| formula | case | functional | shortest bond length from Ce to the ligand's carbonyl O [Å] | longest bond length from Ce to the ligand's carbonyl O [Å] | r(Ce-OH) [Å] | shortest Ce–O_w bond distance [Å] | greatest cerium–oxygen bond length to an aqua ligand [Å] |
|---|---|---|---|---|---|---|---|
| [Ce(C₅H₇O₂)(OH)(H₂O)₅]+ in aqueous media | dodecahedral, doublet, ligand bound by 2 carbonyl O; ligand, in any protonation state: acetylacetonate | B3LYP-D4/C-PCM with no outer waters | 2.464 | 2.516 | 2.235 | 2.622 | 2.662 |